DFT results

r²SCAN gives CaPb2Te3 [I4/mmm] an energy of formation of -0.97 eV per atom. HSE06+D3(BJ) predicts that 1T-silicon ditelluride (ε_[1-100] = -1.2%, uniaxial) has a mean Fermi velocity of 5.759 10⁵ m/s, an energy relative to the unstrained cell of 0.780 meV/atom and a uniaxial stress, positive in tension of -0.921 GPa. r²SCAN predicts that Lu2Pt2In [P4/mbm] (lattice parameters set to Y2Pt2In values) has a bulk modulus of 91 GPa. PBEsol predicts that CuFe3Ni3 [R3m] (remark: doubtful) has a net moment of 1.28 μB per atom. HSE06 gives Na2LiPSe4 [I-4] a mean electron mass of 0.68 electron masses. MS2 predicts that ordered Y2Hf1.5Zr1.5O9 [Cm] has a calculated smallest direct gap of 3.231 eV. r2SCAN0 predicts that Al6P2AsSb3 [P3m1] has a calculated band gap of 1.82 eV. PBEsol gives Mg2AlSbN4 [Pmn21] a volume of 12.6 Å³ per atom.